First-principles data

compound & space group & method & remark & magnetic moment [μB per atom] \\
\hline
Ir3 Rh1 Sr2 & R-3m, #166 & r²SCAN & - & 0.00 \\
marcasite-type OsP2 & Pnnm & r²SCAN & - & 0.00 \\
Al2 C3 Zr5 & R-3m, #166 & r²SCAN & - & 0.00 \\
ZnCl2 & I-42d & rev-vdW-DF2 & - & 0.00 \\
ReOsSi3 & P-4c2 & r²SCAN & the magnetic order is undecided & 0.13 \\
Cd1 O4 Sc2 & Fd-3m, #227 & LDA & - & 0.00 \\
As2 Cd1 O6 & P-31m, #162 & r²SCAN & - & 0.00 \\
ThGeTe & I4/mmm & r²SCAN+rVV10 & - & 0.00 \\
In2 Se3 Si1 & P-1, #2 & r²SCAN+rVV10 & - & 0.00 \\
B2 O6 Rb1 Ta1 & R-3, #148 & r²SCAN & - & 0.00 \\
Ba1 Pt4 Rb1 & F-43m, #216 & r²SCAN+rVV10 & - & 0.00 \\
Lu1 Pt2 Si2 & C2/m, #12 & PBEsol & - & 0.00 \\
Pr2 Pt2 Y1 & C2/m, #12 & r²SCAN & 4f moments left out & 0.08 \\
Ac1 In1 Pt1 Sn2 & P4mm, #99 & r²SCAN & - & 0.00 \\
ordered Pd2Sb0.5P0.5 & Cmc2_1, #36 & r²SCAN & - & 0.00 \\
Ac1 Be1 Ge1 & P-6m2, #187 & r²SCAN & - & 0.26 \\